DFT results

[DFT (LDA)] CaHfO3 (space group R-3), (10-11) surface, 9.1 Å film: electron affinity χ = 1.9 eV
[DFT-PBEsol] TiZr2O6 (space group P4_2/mnm), (101) slab, 8.5 Å thin film: electron affinity χ = 4.2 eV
[DFT-PBEsol] ZnAgPO4 (space group I-4), (100) slab, 10.2 Å thin film: electron affinity χ = 4.9 eV
[DFT-HSE06] GaCaLiF6 (space group P312), (11-20) slab, 10.2 Å thin film: electron affinity χ = 2.5 eV
[DFT-HSE06] ScY4As5 (space group I4/m), (100) slab, 9.0 Å thin film: electron affinity χ = 3.9 eV
[DFT-r2SCAN] AlSnO3 (space group P-31m), (11-20) surface, 5.0 Å film: electron affinity χ = 3.9 eV
[optPBE-vdW] CmCl3 (space group P6_3/m), (0001) slab, 10.3 Å thin film: electron affinity χ = 4.4 eV
[DFT-PBEsol] ZnBa3N2O (space group P4/mmm), (110) slab, 14.4 Å thin film: electron affinity χ = 2.1 eV
[r2SCAN+D3(BJ)] Sb2S3 (space group P2_1/m), sheet, thickness of 3 layers: electron affinity χ = 4.0 eV
[vdW-DF-cx] rutile SnO2 (space group P4_2/mnm), (101) slab, 13.3 Å thin film: electron affinity χ = 6.5 eV; vs measured: SnO2 (P42/mnm): electron affinity = 4.5 eV
[DFT-PBEsol] AlCaSiN3 (space group P2_1), (100) slab, 14.7 Å thin film: electron affinity χ = 1.3 eV
[HSEsol] SnGeBi4Se8 (space group Cm), sheet, 1L nanosheet (remark: doubtful): electron affinity χ = 5.9 eV